Simulation summary

Within PBE0-D3(BJ)/SMD//B3LYP-D4, the attack of HF2⁻, accompanied by NH4⁺, that cleaves the Si–Ge bond of SiH(GeH3)2-GeH3 (a molecular model of SiGe) in water (extra explicit H2O: 3, etchant: 1 mol/L, preassociated, mechanism: associative, path: alternative to lowest found) (remark: this method missed its lab check; ωB97M-V's barriers for Ge and SiGe are far above those from measured etch rates) is found to have a Gibbs energy barrier at 25 °C (largest rise from the reactants or any minimum reached first) of 110.1 kJ/mol.

Within ωB97M-V/SMD//B3LYP-D4, the aqueous-phase hydrolysis of the Hf-O linkage by water in the Hf(OH)3-OHf(OH)3 cluster representing HfO2 (hydrolysis in pure H₂O, 4 explicit waters in addition to the reactants) (remark: this method missed its lab check; the metal has fewer neighbors than in many solids, so may react far more easily than its film; the metal may hold too few waters; ωB97M-V's barriers on metals are below measured ones; forms with a further bridge, which can be much lower, were left out) is found to have a Gibbs energy barrier at 25 °C (largest rise from the reactants or any minimum reached first) of 56.8 kJ/mol and a log10 of the Eyring rate per bond in s⁻¹ (25 °C, in pure water) of 2.8.

the Cd(OH)(H2O)2-SH + H2O2 reaction in water (Cd–S bond oxidation, cluster model of CdS) (with 3 extra water molecules treated explicitly, 1 mol L⁻¹ etchant, oxidation via a multistep mechanism) was studied in ωB97M-V/SMD//B3LYP-D4 (remark: this method missed its lab check; probably too high, as this functional overestimates saddles with a long O-O bond; the metal has fewer neighbors than in many solids, so may react far more easily than its film; the metal may hold too few waters; ωB97M-V's barriers on metals are below measured ones), where its Gibbs energy barrier at 25 °C (largest rise from the reactants or any minimum reached first) equals 123.7 kJ/mol and its log10 of the Eyring rate per bond in s⁻¹ (25 °C, 1 mol/L of etchant) equals -8.9.

Within LC-ωPBE-D3(BJ)/SMD//B3LYP-D4, the aqueous cleavage of the In-O bond of In(OH)2(H2O)-OSi(OH)3 (a cluster model of a silicate of In) by HF2⁻ (3 further explicit waters, etchant at 1 mol/L, a path on which the metal first binds the new group) (remark: this method missed its lab check; the metal has fewer neighbors than in many solids, so may react far more easily than its film; the metal may hold too few waters; ωB97M-V's barriers on metals are below measured ones; forms with a further bridge, which can be much lower, were left out) is found to have a Gibbs energy barrier at 25 °C (largest rise from the reactants or any minimum reached first) of 34.9 kJ/mol and a log10 of the Eyring rate per bond in s⁻¹ (25 °C, 1 mol/L of etchant) of 6.7.

Within ωB97M-V/SMD//B3LYP-D4, the aqueous cleavage of the Si-O bond of Si(OH)F2-OH by HO2⁻ (keeping its O-O bond) (3 further explicit waters, etchant at 1 mol/L, associative path) (remark: this method missed its lab check) is found to have a Gibbs energy barrier at 25 °C (largest rise from the reactants or any minimum reached first, even off the path) of 91.2 kJ/mol, a log10 of the Eyring rate per bond in s⁻¹ (25 °C, 1 mol/L of etchant) of -3.2 and a log10 of the second-order Eyring rate constant per bond in L mol⁻¹ s⁻¹ (25 °C, dilute limit) of 6.3.

Within LC-ωPBE-D3(BJ)/SMD//B3LYP-D4, hydrolysis of the Si–N bond in the silicon nitride cluster model SiF3-NHSiH3 by water in aqueous solution (1 extra explicit H2O, pure water, associative mechanism) (remark: this method missed its lab check; ωB97M-V's Si-N barriers are far below those from measured etch rates) is found to have a Gibbs energy barrier at 25 °C (largest rise from the reactants or any minimum reached first) of 55.6 kJ/mol and a log10 of the Eyring rate per bond in s⁻¹ (25 °C, in pure water) of 3.1.

Within ωB97M-V/C-PCM//B3LYP-D4, the aqueous cleavage of the Si-O bond of SiH(OSiH3)2-OSiH3 (a cluster model of hydrogen silsesquioxane) by HF2⁻ (3 further explicit waters, etchant at 1 mol/L, associative path) (remark: this method missed its lab check) is found to have a Gibbs energy barrier at 25 °C (largest rise from the reactants or any minimum reached first) of 60.2 kJ/mol and a log10 of the Eyring rate per bond in s⁻¹ (25 °C, 1 mol/L of etchant) of 2.2.

the Si-H bond cleavage of cluster SiH(GeH3)2-H (SiGe model) by F⁻(aq) with NH4⁺(aq) (1 M pre-complexed etchant, +3 explicit H2O, associative route) was studied in ωB97M-V/SMD//B3LYP-D4 (remark: this method missed its lab check), where its Gibbs energy barrier at 25 °C (largest rise from the reactants or any minimum reached first) equals 98.7 kJ/mol and its log10 of the Eyring rate per bond in s⁻¹ (25 °C, 1 mol/L of preassociated etchant) equals -4.5.

Within r2SCAN-D4/SMD//B3LYP-D4, aqueous-phase Si–H hydrolysis by H2O in the SiH(SiH3)(OH)-H cluster model of Si (model with 3 extra explicit waters, reacting associatively in pure water) (remark: this method missed its lab check) is found to have a Gibbs energy barrier at 25 °C (largest rise from the reactants or any minimum reached first) of 80.1 kJ/mol and a log10 of the Eyring rate per bond in s⁻¹ (25 °C, in pure water) of -1.2.

F⁻-induced Si–N bond scission in Si(OH)3-NH2 (a cluster representing silicon nitride) in water (6 added explicit waters, c(etchant) = 1 mol/L, along the associative path) was studied in ωB97M-V/C-PCM//B3LYP-D4 (remark: this method missed its lab check; ωB97M-V's Si-N barriers are far below those from measured etch rates), where its Gibbs energy barrier at 25 °C (largest rise from the reactants or any minimum reached first) equals 43.2 kJ/mol and its log10 of the Eyring rate per bond in s⁻¹ (25 °C, 1 mol/L of etchant) equals 5.2.

Within ωB97M-V/SMD//B3LYP-D4, the aqueous oxidation of the Si-H bond of Si(SiH3)(OH)2-H (a cluster model of silicon) by H2SO5 (3 further explicit waters, etchant at 1 mol/L, its parts already together, an alternative to the lowest path found, one-step oxidation) (remark: this method missed its lab check; probably too high, as this functional overestimates saddles with a long O-O bond) is found to have a Gibbs energy barrier at 25 °C (largest rise from the reactants or any minimum reached first) of 129.2 kJ/mol.

aqueous-phase scission of the molybdenum–oxygen bond in MoO2(OH)-OMoO2OH (a molecular model for MoO3) by the OH⁻ ion (2 extra explicit H2O, [etchant] = 1 M, hydrolysis pathway) was studied in ωB97M-V/C-PCM//B3LYP-D4 (remark: this method missed its lab check; the metal has fewer neighbors than in many solids, so may react far more easily than its film; the metal may hold too few waters; ωB97M-V's barriers on metals are below measured ones; forms with a further bridge, which can be much lower, were left out), where its Gibbs energy barrier at 25 °C (largest rise from the reactants or any minimum reached first) equals 14.8 kJ/mol and its log10 of the Eyring rate per bond in s⁻¹ (25 °C, 1 mol/L of etchant) equals 10.2.

the aqueous cleavage of the Si-N bond of Si(SiH3)2(NH2)-NHSiH3 (a cluster model of silicon-rich nitride) by H3PO4 (3 further explicit waters, etchant at 1 mol/L, associative path) was studied in r2SCAN-D4/SMD//B3LYP-D4 (remark: this method missed its lab check; rough, as its top isn't a saddle; ωB97M-V's Si-N barriers are far below those from measured etch rates), where its Gibbs energy barrier at 25 °C (largest rise from the reactants or any minimum reached first) equals 21.2 kJ/mol and its log10 of the Eyring rate per bond in s⁻¹ (25 °C, 1 mol/L of etchant) equals 9.1.

the aqueous cleavage of the Si-O bond of Si(OH)3-OB(OH)2 (a cluster model of borosilicate glass) by HF2⁻ with NH4⁺ (3 further explicit waters, etchant at 1 mol/L, its parts already together, associative path) was studied in r2SCAN-D4/SMD//B3LYP-D4 (remark: this method missed its lab check), where its Gibbs energy barrier at 25 °C (largest rise from the reactants or any minimum reached first) equals 37.9 kJ/mol and its log10 of the Eyring rate per bond in s⁻¹ (25 °C, 1 mol/L of preassociated etchant) equals 6.2.

Within ωB97M-V/C-PCM//B3LYP-D4, bond-breaking attack by aqueous HF2⁻, with NH4⁺ present, on the Si–O bond of the low-k SiOCH model cluster Si(CH3)2(OH)–OSi(OH)3 (1 M pre-complexed etchant, +3 explicit H2O, associative route) (remark: this method missed its lab check) is found to have a Gibbs energy barrier at 25 °C (largest rise from the reactants or any minimum reached first) of 71.0 kJ/mol and a log10 of the Eyring rate per bond in s⁻¹ (25 °C, 1 mol/L of preassociated etchant) of 0.3.

Within ωB97M-V/C-PCM//B3LYP-D4, F⁻-induced Si–N bond scission in SiF3-NHSiH3 (a cluster representing silicon nitride) in water (4 added explicit waters, c(etchant) = 1 mol/L, along the associative path) (remark: this method missed its lab check; ωB97M-V's Si-N barriers are far below those from measured etch rates) is found to have a Gibbs energy barrier at 25 °C (largest rise from the reactants or any minimum reached first) of 41.0 kJ/mol and a log10 of the Eyring rate per bond in s⁻¹ (25 °C, 1 mol/L of etchant) of 5.6.